We ran hybrid DFT (HSE06) on O interstitial in amorphous In-Ga-Zn-O (In:Ga:Zn = 2:1:3) (at a site where it rests at charge 0 as a peroxide ion, with O bonded to Zn at 1.95 Å, Zn at 2.13 Å, In at 2.24 Å, and O bonded to Zn at 2.02 Å, Ga at 2.16 Å, Zn at 2.47 Å, Fermi level at the conduction band minimum, against ½O2) (remark: a learned potential made the glass; not checked against measurements, and a related check on crystals missed; a single hole may be bound too weakly; one site in one model; a lower form of another sort isn't counted) and found that its formation energy of the defect in the -1 charge state is 0.71 eV.
We ran DD-PBE0 on interstitial H in amorphous In-Y oxide (In:Y = 5:1) (mean over sites, Fermi level at the conduction band minimum, against ½H2) (remark: a learned potential made the glass; not checked against measurements; some of its traps are shallow in r2SCAN, and may ionise in a larger cell) and found that its formation energy of the defect in the -1 charge state is 0.35 eV.